The recoil ejection of HfF5 from the surface of rearranged form of amorphous HfO2 with F, then modified (O replaced by 2 F: 5.0 per nm²) (kick along the outward normal to the group HfF5 as a whole with ligands that it shared with its neighbours, which has 2 Hf-F and 4 F-Hf bonds to the surface and whose Hf lies 1.82 Å below the highest atom, 1.19 nm² cell at 0 K) was studied in DFT (r2SCAN) (remark: a learned potential made the glass; on a coarse k-mesh that may miss the band edges), where its computed band gap of the slab (before the kick) equals 4.17 eV.
The (0001) surface of ZrS2 [P-3m1] (1T polytype, 17.6 Å slab, relaxed in the 1×1 cell, cut between atomic planes 2.97 Å apart, with S outermost on both sides) was studied in r2SCAN+rVV10 (remark: on a k-mesh that may miss the band edges), where its computed band gap of the slab (with its surface states) equals 1.42 eV.